DFT results

compound	space group	theory	principal component of the electric field gradient at the potassium site [×10²¹ V/m²]	EFG asymmetry parameter η at the K site	magnitude of C$_{Q}$(K) [MHz]	highest NQR transition frequency for K [MHz]	principal component of the electric field gradient at the zinc site [×10²¹ V/m²]	EFG asymmetry parameter η at the Zn site
K$_{2}$ZnGeTe$_{4}$	I$\bar{4}$2m, no. 121	r2SCAN+rVV10	1.88	0.15	2.73	1.37	-0.98	0.00